PBE run on tetragonal germanium(IV) sulfide (I-42d, #122) finished: formation energy per atom = -0.30 eV atom⁻¹; vs experiment: GeS2 (phase not stated): formation enthalpy -125.4 kJ/mol, or -0.4332 eV/atom (298 K)